First-principles data

According to LAK on r2SCAN geometries, an O atom (bonded to 2 Ga and 1 Zn; 2.02 Å from the defect) at interstitial H (charge -1; as a hydroxyl; nearest metals Ga at 2.4 Å, Ga at 2.5 Å, Ga at 2.5 Å, Ga at 2.7 Å and Ga at 2.9 Å) in amorphous Ga-Zn-O with Ga:Zn = 5:1 (remark: such values missed their lab check; a learned potential made the glass; metals trap two of the electrons; includes a lasting rearrangement of the glass) has a nuclear quadrupole coupling constant C_Q of ¹⁷O of 5.50 MHz. According to DFT-r2SCAN, an O atom (bonded to 1 In and 2 Ga; 2.72 Å from the defect) at interstitial H (charge -1; as H on metal; nearest metals Ga at 1.5 Å, Ga at 2.2 Å, Ga at 2.6 Å, Ga at 3.2 Å and Ga at 3.3 Å) in amorphous In-Ga-O with In:Ga = 1:5 (remark: such values missed their lab check; a learned potential made the glass; usually not the lowest form at this charge) has a nuclear quadrupole coupling constant C_Q of ¹⁷O of 6.20 MHz and a η (EFG) of 0.46. According to DFT-r2SCAN, an O atom (bonded to 1 In, 1 Ga and 1 Zn; 3.92 Å from the defect) at an O vacancy holding one H (charge +1; as H on metal; the missing O was bonded to 1 In and 2 Zn; nearest metals Zn at 1.9 Å, Zn at 1.9 Å, In at 2.8 Å, Ga at 3.2 Å and Ga at 3.4 Å) in a-In–Ga–Zn–O with cation ratio In:Ga:Zn = 1:1:2 (remark: such values missed their lab check; a learned potential made the glass) has a nuclear quadrupole coupling constant C_Q of ¹⁷O of 5.43 MHz and a η (EFG) of 0.33. According to DFT-r2SCAN, an O atom (bonded to 3 Ga; 2.81 Å from the defect) at an O vacancy holding one H (charge -1; as H on metal; the missing O was bonded to 3 Ga; nearest metals Ga at 1.9 Å, Ga at 1.9 Å, Ga at 2.0 Å, Ga at 2.6 Å and Ga at 3.2 Å) in amorphous Ga2O3 (remark: such values missed their lab check; a learned potential made the glass; metals trap two of the electrons) has a nuclear quadrupole coupling constant C_Q of ¹⁷O of 5.18 MHz and a η (EFG) of 0.45. According to DFT-r2SCAN, an O atom (bonded to 3 In; 1.73 Å from the defect) at interstitial H (charge -1; as a hydroxyl; nearest metals In at 2.7 Å, In at 2.8 Å, In at 2.8 Å, In at 3.0 Å and In at 3.0 Å) in a-In–Ga–Zn–O with cation ratio In:Ga:Zn = 10:1:1 (remark: such values missed their lab check; a learned potential made the glass; metals trap two of the electrons, and in HSE06 such forms are almost never as stable as charge +1; includes a lasting rearrangement of the glass) has a nuclear quadrupole coupling constant C_Q of ¹⁷O of 3.20 MHz and a η (EFG) of 0.25. At the HSE06 on r2SCAN geometries level, an O atom (bonded to 1 In and 2 Ga; 3.21 Å from the defect) at interstitial H (charge -1; as a hydroxyl; nearest metals Ga at 2.4 Å, Zn at 2.5 Å, Ga at 2.8 Å, In at 2.8 Å and Zn at 3.0 Å) in a-In–Ga–Zn–O with cation ratio In:Ga:Zn = 1:4:1 (remark: such values missed their lab check; a learned potential made the glass; metals trap two of the electrons, and in HSE06 such forms are almost never as stable as charge +1) shows a nuclear quadrupole coupling constant C_Q of ¹⁷O of 5.35 MHz. At the LAK on r2SCAN geometries level, an O atom (bonded to 3 Ga; 3.02 Å from the defect) at an O vacancy with two H 3.5 and 4.1 Å away (charge 0; as two H on metals; the missing O was bonded to 1 In and 2 Ga; the metals nearest to the vacant site are Ga at 2.0 Å, In at 2.0 Å, Ga at 2.3 Å, In at 3.0 Å and In at 3.5 Å) in amorphous In-Ga-O with In:Ga = 1:2 (remark: such values missed their lab check; a learned potential made the glass) shows a nuclear quadrupole coupling constant C_Q of ¹⁷O of 5.04 MHz. According to LAK on r2SCAN geometries, an O atom (bonded to 3 In and 1 Zn; 2.91 Å from the defect) at an O vacancy holding one H (charge +1; as H on metal; the missing O was bonded to 3 In and 1 Ga; nearest metals Ga at 1.9 Å, In at 2.2 Å, In at 2.3 Å, In at 2.7 Å and Zn at 3.0 Å) in amorphous In-Ga-Zn oxide (In:Ga:Zn = 3:1:2) (remark: such values missed their lab check; a learned potential made the glass) has a nuclear quadrupole coupling constant C_Q of ¹⁷O of -2.34 MHz. At the LAK on r2SCAN geometries level, an O atom (bonded to 3 In and 1 Zn; 3.25 Å from the defect) at an O vacancy with one H 3.9 Å away (charge -1; as H on metal; the missing O was bonded to 2 In and 1 Zn; the metals nearest to the vacant site are Ga at 1.1 Å, Zn at 1.8 Å, Zn at 2.0 Å, In at 3.3 Å and Zn at 3.4 Å) in a-In–Ga–Zn–O with cation ratio In:Ga:Zn = 3:1:1 (remark: such values missed their lab check; a learned potential made the glass; it may ionize in a larger cell; metals trap two of the electrons, and in HSE06 such forms are almost never as stable as charge +1; the sign means little, as η is near 1) shows a nuclear quadrupole coupling constant C_Q of ¹⁷O of -1.18 MHz. At the DFT-r2SCAN level, an O atom (bonded to 4 In; 3.35 Å from the defect) at interstitial H (charge -1; as H on metal; nearest metals Zn at 1.7 Å, In at 1.9 Å, In at 2.7 Å, In at 3.3 Å and Ga at 3.3 Å) in a-In–Ga–Zn–O with cation ratio In:Ga:Zn = 5:1:3 (remark: such values missed their lab check; a learned potential made the glass; usually not the lowest form at this charge) shows a nuclear quadrupole coupling constant C_Q of ¹⁷O of 2.18 MHz and a η (EFG) of 0.20. At the LAK on r2SCAN geometries level, an O atom (bonded to 4 In; 3.31 Å from the defect) at an O vacancy holding two H (charge 0; as two H on metals; the missing O was bonded to 3 In and 1 Ga; nearest metals Ga at 2.1 Å, In at 2.2 Å, In at 2.2 Å, In at 2.3 Å and In at 3.6 Å) in amorphous In-Ga oxide (In:Ga = 3:1) (remark: such values missed their lab check; a learned potential made the glass) shows a nuclear quadrupole coupling constant C_Q of ¹⁷O of 2.45 MHz. At the HSE06 on r2SCAN geometries level, an O atom (bonded to 1 In and 2 Ga; 2.55 Å from the defect) at an O vacancy with one H 3.6 Å away (charge -1; as H on metal; the missing O was bonded to 2 In and 1 Zn; the metals nearest to the vacant site are Zn at 1.4 Å, Ga at 1.5 Å, In at 2.4 Å, Zn at 2.9 Å and Zn at 3.5 Å) in amorphous InGaZnO4 (cooled at 3 K/ps) (remark: such values missed their lab check; a learned potential made the glass; metals trap two of the electrons, and in HSE06 such forms are almost never as stable as charge +1) shows a nuclear quadrupole coupling constant C_Q of ¹⁷O of 5.44 MHz. At the LAK on r2SCAN geometries level, an O atom (bonded to 2 In and 2 Zn at 1.96 to 2.24 Å) in amorphous In-Zn-O with In:Zn = 1:1 (pristine, quenched model 5) (remark: such values missed their lab check; a learned potential made the glass) shows a nuclear quadrupole coupling constant C_Q of ¹⁷O of -3.22 MHz. According to DFT-r2SCAN, an O atom (neighbours Ga at 1.82 Å (which has 4 O), Ga at 1.85 Å (4 O), Zn at 2.07 Å (5 O); 2.41 Å from the defect) at an O vacancy with one H 2.2 Å away (charge -1; as H on metal; the missing O was bonded to 2 Ga and 1 Zn; the metals nearest to the vacant site are Ga at 1.2 Å, Zn at 1.9 Å, Ga at 2.4 Å, Ga at 2.7 Å and Zn at 3.1 Å) in amorphous Ga-Zn-O with Ga:Zn = 2:1 (remark: such values missed their lab check; a learned potential made the glass; metals trap two of the electrons) has a nuclear quadrupole coupling constant C_Q of ¹⁷O of 5.28 MHz and a η (EFG) of 0.35. According to LAK on r2SCAN geometries, an O atom (bonded to 4 In at 2.14 to 2.39 Å) in amorphous In-Zn-O with In:Zn = 5:1 (pristine, quenched model 6) (remark: such values missed their lab check; a learned potential made the glass) has a nuclear quadrupole coupling constant C_Q of ¹⁷O of 2.07 MHz. At the HSE06 on r2SCAN geometries level, an O atom (bonded to 5 Zn; to 4 Zn without the defect; 4.00 Å from the defect) at an O vacancy holding one H (charge -1; as H on metal; the missing O was bonded to 4 Zn; nearest metals Zn at 1.9 Å, Zn at 2.0 Å, Zn at 2.1 Å, Zn at 2.2 Å and Zn at 3.4 Å) in amorphous Ga-Zn-O with Ga:Zn = 1:5 (remark: such values missed their lab check; a learned potential made the glass; it may ionize in a larger cell; metals trap two of the electrons, and in HSE06 such forms are almost never as stable as charge +1) shows a nuclear quadrupole coupling constant C_Q of ¹⁷O of -3.23 MHz. At the HSE06 on r2SCAN geometries level, an O atom (bonded to 2 Ga and 1 Zn; 3.86 Å from the defect) at an O vacancy (charge +2; the missing O was bonded to 4 Zn; nearest metals Zn at 2.4 Å, Zn at 2.8 Å, Zn at 3.0 Å, Zn at 3.1 Å and Ga at 3.6 Å) in a-In–Ga–Zn–O with cation ratio In:Ga:Zn = 1:3:6 (remark: such values missed their lab check; a learned potential made the glass; includes a lasting rearrangement of the glass) shows a nuclear quadrupole coupling constant C_Q of ¹⁷O of -5.43 MHz. At the HSE06 on r2SCAN geometries level, an O atom (bonded to 3 In; 3.63 Å from the defect) at interstitial H (charge +1; as a hydroxyl; nearest metals In at 2.6 Å, In at 2.7 Å, In at 2.8 Å, In at 2.9 Å and In at 2.9 Å) in amorphous In2O3 (remark: such values missed their lab check; a learned potential made the glass) shows a nuclear quadrupole coupling constant C_Q of ¹⁷O of 6.14 MHz. At the LAK on r2SCAN geometries level, an O atom (bonded to 1 In and 2 Ga at 1.82 to 2.17 Å) in a-In–Ga–Zn–O with cation ratio In:Ga:Zn = 2:3:1 (pristine, quenched model 8) (remark: such values missed their lab check; a learned potential made the glass) shows a nuclear quadrupole coupling constant C_Q of ¹⁷O of 4.28 MHz. At the DFT-r2SCAN level, an O atom (bonded to 3 In; 3.19 Å from the defect) at an O vacancy holding one H (charge -1; as H on metal; the missing O was bonded to 1 In, 1 Ga and 2 Zn; nearest metals Ga at 1.8 Å, Zn at 2.1 Å, In at 2.4 Å, Zn at 2.7 Å and Ga at 3.2 Å) in a-In–Ga–Zn–O with cation ratio In:Ga:Zn = 3:2:1 (remark: such values missed their lab check; a learned potential made the glass; it may ionize in a larger cell; metals trap two of the electrons, and in HSE06 such forms are almost never as stable as charge +1) shows a nuclear quadrupole coupling constant C_Q of ¹⁷O of 5.49 MHz and a η (EFG) of 0.38. According to DFT-r2SCAN, an O atom (bonded to 1 In, 1 Ga and 2 Zn; 3.18 Å from the defect) at an O vacancy (charge 0; the missing O was bonded to 2 Ga and 2 Zn; nearest metals Ga at 1.3 Å, Zn at 1.8 Å, Zn at 2.0 Å, Ga at 2.4 Å and Ga at 3.2 Å) in a-In–Ga–Zn–O with cation ratio In:Ga:Zn = 1:2:1 (remark: such values missed their lab check; a learned potential made the glass; includes a lasting rearrangement of the glass) has a nuclear quadrupole coupling constant C_Q of ¹⁷O of 2.85 MHz and a η (EFG) of 0.55. At the HSE06 on r2SCAN geometries level, an O atom (bonded to 1 In and 3 Zn; 3.13 Å from the defect) at an O vacancy holding one H (charge -1; as H on metal; the missing O was bonded to 1 In and 2 Zn; nearest metals Zn at 1.6 Å, Zn at 1.8 Å, In at 1.8 Å, In at 2.8 Å and Zn at 2.8 Å) in a-In–Ga–Zn–O with cation ratio In:Ga:Zn = 1:1:4 (remark: such values missed their lab check; a learned potential made the glass; metals trap two of the electrons, and in HSE06 such forms are almost never as stable as charge +1) shows a nuclear quadrupole coupling constant C_Q of ¹⁷O of -1.63 MHz. At the r2SCAN with semicore states level, an O atom (bonded to 1 In and 2 Zn at 1.92 to 2.05 Å) in a-In–Ga–Zn–O with cation ratio In:Ga:Zn = 1:3:2 (pristine, quenched model 6) (remark: such values missed their lab check; a learned potential made the glass) shows a nuclear quadrupole coupling constant C_Q of ¹⁷O of 4.73 MHz. At the LAK on r2SCAN geometries level, an O atom (bonded to 1 In, 1 Ga and 2 Zn; to 1 Ga and 2 Zn without the defect; 3.52 Å from the defect) at interstitial H (charge -1; as H on metal; nearest metals In at 1.9 Å, In at 2.1 Å, Zn at 2.7 Å, Zn at 2.9 Å and In at 3.1 Å) in a-In–Ga–Zn–O with cation ratio In:Ga:Zn = 5:1:6 (remark: such values missed their lab check; a learned potential made the glass; usually not the lowest form at this charge; the sign means little, as η is near 1) shows a nuclear quadrupole coupling constant C_Q of ¹⁷O of -1.40 MHz. At the DFT-r2SCAN level, an O atom (bonded to 2 Ga and 2 Zn; 3.21 Å from the defect) at an O vacancy (charge +2; the missing O was bonded to 1 Ga and 2 Zn; nearest metals Ga at 2.3 Å, Zn at 2.4 Å, Zn at 2.9 Å, Ga at 2.9 Å and Ga at 3.1 Å) in amorphous Ga-Zn-O with Ga:Zn = 1:1 (remark: such values missed their lab check; a learned potential made the glass) shows a nuclear quadrupole coupling constant C_Q of ¹⁷O of 3.37 MHz and a η (EFG) of 0.76. At the LAK on r2SCAN geometries level, an O atom (bonded to 2 In and 2 Zn at 2.10 to 2.20 Å) in amorphous In-Zn-O with In:Zn = 1:3 (pristine, quenched model 5) (remark: such values missed their lab check; a learned potential made the glass) shows a nuclear quadrupole coupling constant C_Q of ¹⁷O of 3.09 MHz. According to DFT-r2SCAN, an O atom (bonded to 3 In and 1 Ga; 3.48 Å from the defect) at an O vacancy (charge 0; the missing O was bonded to 2 In and 1 Zn; nearest metals In at 2.0 Å, Zn at 2.3 Å, In at 2.6 Å, Zn at 2.6 Å and In at 3.0 Å) in a-In–Ga–Zn–O with cation ratio In:Ga:Zn = 2:1:3 (remark: such values missed their lab check; a learned potential made the glass; it may ionize in a larger cell) has a nuclear quadrupole coupling constant C_Q of ¹⁷O of 2.07 MHz and a η (EFG) of 0.85. According to DFT-r2SCAN, an O atom (bonded to 4 In; 3.87 Å from the defect) at an O vacancy (charge 0; the missing O was bonded to 2 In and 1 Ga; nearest metals In at 1.6 Å, Ga at 1.7 Å, In at 2.6 Å, In at 3.3 Å and In at 3.6 Å) in amorphous In-Ga-O with In:Ga = 2:1 (remark: such values missed their lab check; a learned potential made the glass) has a nuclear quadrupole coupling constant C_Q of ¹⁷O of -2.02 MHz and a η (EFG) of 0.88. At the LAK on r2SCAN geometries level, an O atom (bonded to 1 Ga and 3 Zn at 1.91 to 2.06 Å) in a-In–Ga–Zn–O with cation ratio In:Ga:Zn = 2:1:2 (pristine, quenched model 5) (remark: such values missed their lab check; a learned potential made the glass; the sign means little, as η is near 1) shows a nuclear quadrupole coupling constant C_Q of ¹⁷O of -3.00 MHz. According to DFT-r2SCAN, an O atom (bonded to 1 Ga and 3 Zn; 3.98 Å from the defect) at interstitial H (charge -1; as a hydroxyl; nearest metals Zn at 2.2 Å, Zn at 2.4 Å, Zn at 2.4 Å, Zn at 2.4 Å and Zn at 2.7 Å) in amorphous Ga-Zn-O with Ga:Zn = 1:2 (remark: such values missed their lab check; a learned potential made the glass; metals trap two of the electrons, and in HSE06 such forms are almost never as stable as charge +1; includes a lasting rearrangement of the glass) has a nuclear quadrupole coupling constant C_Q of ¹⁷O of -3.12 MHz and a η (EFG) of 0.77. At the LAK on r2SCAN geometries level, an O atom (bonded to 4 In; 2.84 Å from the defect) at an O vacancy (charge +2; the missing O was bonded to 3 In; nearest metals In at 1.9 Å, In at 2.2 Å, In at 2.5 Å, In at 3.0 Å and In at 3.2 Å) in amorphous In-Zn-O with In:Zn = 2:1 (remark: such values missed their lab check; a learned potential made the glass) shows a nuclear quadrupole coupling constant C_Q of ¹⁷O of -3.18 MHz. According to DFT-r2SCAN, an O atom (bonded to 4 In; 3.24 Å from the defect) at an O vacancy (charge +2; the missing O was bonded to 4 In; nearest metals In at 2.2 Å, In at 2.4 Å, In at 2.5 Å, In at 2.7 Å and In at 3.6 Å) in a-In–Ga–Zn–O with cation ratio In:Ga:Zn = 4:1:1 (remark: such values missed their lab check; a learned potential made the glass) has a nuclear quadrupole coupling constant C_Q of ¹⁷O of -2.49 MHz and a η (EFG) of 0.72.